Computed values

compound & space group & case & functional & remark & result \\
\hline
monoclinic ordered Hf0.5Zr0.5O2 & Pc & S(O) center (site 4 of 4), 1 in 16 & DFT (PBEsol) & - & substitution energy 4.7 eV \\
GeSiO4 & C2221 & (110) surface, 15.0 Å film & WC & - & ionization potential 8.3 eV \\
ScVGe2Si2 & Amm2 & (010) surface, 3.6 Å film & DFT (PBE) & doubtful: it includes the strain energy of another functional's geometry & surface energy 1.4 J/m² \\
B2 ScRu & - & (110)-oriented surface, 18.2 Å film & PW91 & doubtful: it includes the strain energy of another functional's geometry & surface energy 1.8 J/m² \\
Si (silicon) & - & (001)-oriented surface, 8.2 Å film, hydrogen-capped & DFT (PBEsol) & - & surface energy relative to the bulk and H2 molecules 0.486 J/m² \\
orthorhombic Co3NiSi8 & Pmmm & neutral Va(Co) center (site 1 of 2), 24-atom cell, from the pure elements & RPBE & doubtful: it includes the strain energy of another functional's geometry & formation energy 2.3 eV \\
trigonal ScCu2AlO4 & P-3m1 & (11-20)-oriented surface, 4.5 Å film & rigid-ion Morse (force field) & - & surface energy 1.2 J/m² \\
CuCdAsBr & - & neutral Va(Cu) center in a sheet, 36-atom cell & DFT (r2SCAN) & doubtful & work function 5.3 eV \\
triclinic SiO2 (silica) & P1 & Ag(Si) center (site 4 of 4), 1 in 8 & DFT (PBEsol) & - & net spin moment of the cell 1 μB; largest spin moment on one atom 0.214 μB \\
CoGe (cobalt monogermanide) & - & film with its surfaces parallel to the (100) planes, about 11 Å thick, with Ni for the outermost Co & DFT (PBEsol) & - & mean distance to the nearest neighbour 2.348 Å; height between the outermost atoms 10.07 Å; distance from a replaced site to the nearest atom of the rest of the film 2.310 Å \\
trigonal VS2 (vanadium disulfide) & P-3m1 & - & DFT (LDA) & - & formation energy -1.1 eV per atom \\
tetragonal Bi2O2Se (bismuth oxyselenide) & I4/mmm & (101)-oriented surface, 11.1 Å film & DFT (r2SCAN) & - & surface energy 0.4 J/m² \\